Computed values

When monoclinic NiPt3Si4 (Pm) is calculated with PBEsol, the mean density of states in a window of roughly ±0.4 eV centred on E_F is 0.267 states/eV per atom, the shear modulus (VRH average) is 78.59 GPa, the Hill-averaged Young's modulus is 207.7 GPa and the Voigt-Reuss-Hill Poisson ratio ν_VRH is 0.322.
We ran PBEsol on Ge substituting for Si in C40 VSi2 (P6222) (5.56% Ge) and found that its mean density of states in a window of roughly ±0.4 eV centred on E_F is 0.469 states/eV per atom.
When a neutral Si vacancy (VSi) (site 5 of 6) in monoclinic C3GeSi6 (Cm) (30-site supercell) is calculated with PBE+D3, the mean density of states in a window of roughly ±0.4 eV centred on E_F is 0.141 states/eV per atom.
We ran LDA on trigonal FeMnNi (P3m1) and found that its mean density of states in a window of roughly ±0.4 eV centred on E_F is 1.381 states/eV per atom.
We ran PBEsol on rutile VO2 (P42/mnm) and found that its mean density of states in a window of roughly ±0.4 eV centred on E_F is 0.538 states/eV per atom, its spin polarisation in the vicinity of the Fermi level is 71.43 % and its largest single-site spin moment (m_max) is 1.016 μB.
When B substituting for Si (BSi) (site 1 of 3) in orthorhombic CSi3 (Imm2) (1.85% B substitution) is calculated with r2SCAN+D3(BJ)-ATM, the mean density of states in a window of roughly ±0.4 eV centred on E_F is 0.096 states/eV per atom.
When W substituting for Hf (WHf) in tetragonal HfN2Ti (P4/mmm) (25% W substitution) is calculated with r2SCAN, the mean density of states in a window of roughly ±0.4 eV centred on E_F is 0.347 states/eV per atom.
We ran LDA on tetragonal Na2OSb2Ti2 (I4/mmm) and found that its mean density of states in a window of roughly ±0.4 eV centred on E_F is 0.494 states/eV per atom.
We ran LDA (VWN) on trigonal Hg7Rb2 (P-3m1) and found that its mean density of states in a window of roughly ±0.4 eV centred on E_F is 0.352 states/eV per atom.
We ran optB86b-vdW on a sheet of YCI and found that its mean density of states in a window of roughly ±0.4 eV centred on E_F is 0.261 states/eV per atom.
We ran PBEsol on Zr2Ta3C5 (C2/m) and found that its mean density of states in a window of roughly ±0.4 eV centred on E_F is 0.285 states/eV per atom.
When Sn substituting for W (Sn_W) (site 1 of 2) in orthorhombic N3VW2 (Amm2) (10% Sn substitution) is calculated with r2SCAN, the mean density of states in a window of roughly ±0.4 eV centred on E_F is 0.461 states/eV per atom.
We ran revPBE on a nanosheet of ReS4W and found that its mean density of states in a window of roughly ±0.4 eV centred on E_F is 0.394 states/eV per atom.
When tetragonal Ni2Se2Tl (I4/mmm) is calculated with PBEsol, the mean density of states in a window of roughly ±0.4 eV centred on E_F is 0.936 states/eV per atom.
When trigonal BC2NbV2 (P3m1) is calculated with PBE, the mean density of states in a window of roughly ±0.4 eV centred on E_F is 0.513 states/eV per atom and the energy relative to the composition-weighted average of V2NbC3 and V2NbB3 in their P-3m1 forms is 18.13 meV per atom.
We ran PBEsol on S substituting for Se (SSe) in tetragonal CFe2In2Se (P4mm) (site fraction 1/4) and found that its mean density of states in a window of roughly ±0.4 eV centred on E_F is 0.571 states/eV per atom.
We ran rev-vdW-DF2 on a neutral Li interstitial (Li_i) in trigonal N6Sc5Y (P-3m1) (36-site supercell) and found that its mean density of states in a window of roughly ±0.4 eV centred on E_F is 0.071 states/eV per atom.
When B substituting for C (BC) (site 5 of 5) in monoclinic C5Ge3Si5Sn3 (Pm) (20% B substitution) is calculated with LAK, the mean density of states in a window of roughly ±0.4 eV centred on E_F is 0.074 states/eV per atom.
We ran PW91 on a neutral Ti vacancy in rock-salt TiC (Fm-3m) (32-atom cell) and found that its mean density of states in a window of roughly ±0.4 eV centred on E_F is 0.247 states/eV per atom.
When La substituting for Ti (LaTi) in 1T-titanium diselenide (site fraction 1/9) is calculated with rev-vdW-DF2, the mean density of states in a window of roughly ±0.4 eV centred on E_F is 0.339 states/eV per atom.
We ran r2SCAN on a neutral H interstitial (H_i) in trigonal N3Ti2Zr (P-3m1) (24-site supercell) and found that its mean density of states in a window of roughly ±0.4 eV centred on E_F is 0.365 states/eV per atom.
When tetragonal O6RuSr2Zr (I4/m) is calculated with PBEsol, the mean density of states in a window of roughly ±0.4 eV centred on E_F is 0.294 states/eV per atom, the spin polarisation in the vicinity of the Fermi level is -66.10 % and the largest single-site spin moment (m_max) is 1.388 μB.
We ran PBE on TaNbCN (P3m1) and found that its mean density of states in a window of roughly ±0.4 eV centred on E_F is 0.381 states/eV per atom.
When Hg substituting for In (next to 9 Al, 4 Cu and 2 In) in CuInAl (Amm2) (8.33% Hg) is calculated with PBE, the mean density of states in a window of roughly ±0.4 eV centred on E_F is 0.338 states/eV per atom.